formula  symmetry  system  theory  calculated bandgap energy [eV]  measured
AlBP2  Pmn21  uniaxial [100] strain of +1.5%  HSE06  1.37  -
CaTiO3  R-3  in the CaZrO3 lattice  HSE06  5.04  unstrained CaTiO3 (Pnma): band gap = 3.6 eV (approximate)